Computed values

DFT-r2SCAN predicts that Hf4NbZn5 in P4/mmm has an occupation n_5d per Hf atom of 3.6, an occupied Hf 5d band center relative to the Fermi level of -2.05 eV, an occupation n_4d per Nb atom of 4.8, an occupied Nb 4d band center relative to the Fermi level of -1.99 eV, an occupation n_3d per Zn atom of 9.9 and an occupied Zn 3d band center relative to the Fermi level of -7.48 eV.
DFT-r2SCAN gives La2Ta2O7F2 in C2/m an occupation n_5d per La atom of 1.0, a mean energy of the filled lanthanum 5d states measured from the valence band edge of -2.98 eV, an occupation n_4f per La atom of 0.2, a mean energy of the filled lanthanum 4f states measured from the valence band edge of -2.08 eV, an occupation n_5d per Ta atom of 2.3 and a mean energy of the filled tantalum 5d states measured from the valence band edge of -3.65 eV.
DFT-r2SCAN gives Cu9S8 in Fm-3m an occupation n_3d per Cu atom of 9.6, an occupied Cu 3d band center relative to the Fermi level of -2.75 eV, an occupation n_3p per S atom of 4.8 and an occupied S 3p band center relative to the Fermi level of -3.77 eV.
DFT-r2SCAN gives LaPd2In in P63/mmc an occupation n_5d per La atom of 2.0, an occupied La 5d band center relative to the Fermi level of -2.44 eV, an occupation n_4f per La atom of 0.2, an occupied La 4f band center relative to the Fermi level of -2.34 eV, an occupation n_4d per Pd atom of 9.3 and an occupied Pd 4d band center relative to the Fermi level of -3.15 eV.